compound  space group  theory  remark  top optical phonon [cm⁻¹]
cubic TaC  -  DFT (PBEsol)  without LO-TO splitting  561
Nb8V  I4/mmm  PET-MAD-S 1.6 (machine-learned potential)  without LO-TO splitting  185
Ba2AlBi5  No. 107  DFT (PBEsol)  without LO-TO splitting  168
MnRu3Ga4  P4/mmm  DFT (PBEsol)  without LO-TO splitting  244